DFT results

Within DFT-HSE06, an interstitial H atom adjacent to a Si dopant on a B site (H_{i}–Si_{B}) in c-BN (ground-state configuration in each charge state) (remark: the pair may not be bound; not checked against measurements) is found to have a lowest eigenvalue of the elastic dipole tensor in charge state +2, with the Fermi level at the VBM (positive for lattice expansion) of 21.9 eV, an intermediate principal value of the force dipole tensor (elastic dipole, positive for dilation of the crystal) in the +2 charge state, EF at the valence band top of 23.1 eV and a largest principal value of the elastic dipole tensor in charge state +2 with the Fermi level at the VBM (positive for lattice expansion) of 42.1 eV.
Within r²SCAN+rVV10, the removal of one surface atom as AlH(g) on H-adsorbed Al(110) (θ = 2.2 H/nm², initially adsorbate-free surface) (lateral cell area of 0.90 nm²) (remark: not checked against measurements; an upper bound) is found to have a removal energy of the most easily removed site found, with surface species providing any ligands of 3.11 eV.
Within LAK on r²SCAN geometries, a Ga atom (bonded to 4 O; 2.64 Å from the defect) at interstitial H (charge -1; as H on metal; nearest metals Ga at 1.6 Å, In at 2.5 Å, In at 2.5 Å, Zn at 2.6 Å and Ga at 2.6 Å) in low-density amorphous structure of InGaZnO4 at 5.53 grams per cubic centimetre (remark: such values missed their lab check; a learned potential made the glass; usually not the lowest form at this charge) is found to have a nuclear quadrupole coupling constant C_Q of ⁷¹Ga of 19.3 MHz.
An ordered monolayer of the amine C6H7N (R-NH2 → RNH2*, R = phenyl) on Ru(0001) (clean surface) (areal density 3.17 nm⁻², 1-molecule supercell) was studied in rev-vdW-DF2 (remark: this kind of calculation missed its lab check; such tilts were far too large), where its tilt angle of the tails relative to the surface normal equals 46 deg.